SevenNet-l3i5 (machine-learned potential) run on Ni₅Ta (space group #216) finished: lowest zone-center optical phonon frequency (negative if imaginary) = -65.60 cm⁻¹
GFN1-xTB (tight binding) run on AgPt₇ (space group #225) finished: lowest zone-center optical phonon frequency (negative if imaginary) = 81.20 cm⁻¹
GGA-PBEsol run on HfFe2 (space group Fd-3m) finished: lowest zone-center optical phonon frequency (negative if imaginary) = 147.9 cm⁻¹
PET-OMat-S (machine-learned potential) run on SrWF6 (space group Fm-3m) finished: lowest zone-center optical phonon frequency (negative if imaginary) = 23.59 cm⁻¹
GGA-PBEsol run on ordered Sc₀.₂In₀.₆Al₀.₂N (space group #44) finished: lowest zone-center optical phonon frequency (negative if imaginary) = 79.64 cm⁻¹
HISS run on Cu₄Au₃Rh (space group #139) finished: lowest zone-center optical phonon frequency (negative if imaginary) = 79.76 cm⁻¹
HSE run on BiCsTe₂ (space group #160) finished: lowest zone-center optical phonon frequency (negative if imaginary) = 39.71 cm⁻¹
MACE-MPA-0 (machine-learned potential) run on CdAuSrGe₂ (space group #119) finished: lowest zone-center optical phonon frequency (negative if imaginary) = 31.51 cm⁻¹
PET-OMAD-S (machine-learned potential) run on ordered Sn₁.₅Si₁.₅P₄ (space group #6) finished: lowest zone-center optical phonon frequency (negative if imaginary) = -157.2 cm⁻¹
SOGGA run on In4AlP2Sb3 (space group Imm2) finished: lowest zone-center optical phonon frequency (negative if imaginary) = 26.84 cm⁻¹
SOGGA run on PtLaBa (space group #129) finished: lowest zone-center optical phonon frequency (negative if imaginary) = 27.46 cm⁻¹
GGA-PBEsol run on BaPdAgGa (space group R3m) finished: lowest zone-center optical phonon frequency (negative if imaginary) = 56.34 cm⁻¹
SevenNet-l3i5 (machine-learned potential) run on NiCoFe (space group #38) finished: lowest zone-center optical phonon frequency (negative if imaginary) = 116.7 cm⁻¹
MACE-MPA-0 (machine-learned potential) run on Ca2Cu2CoO2S2 (space group I4/mmm) (remark: doubtful: it relaxed to a cell whose proportions differ from the given one's by over 8%) finished: lowest zone-center optical phonon frequency (negative if imaginary) = 64.21 cm⁻¹
MACE-MPA-0 (machine-learned potential) run on Cu2ZnGeS4 (space group Ama2) finished: lowest zone-center optical phonon frequency (negative if imaginary) = -33.69 cm⁻¹
GGA-PBEsol run on TiCa₄SiO₈ (space group #65) finished: lowest zone-center optical phonon frequency (negative if imaginary) = -45.02 cm⁻¹, orientationally averaged electronic relative permittivity ε_r,∞ = 4.510, zero-frequency electronic refractive index (directional average) = 2.124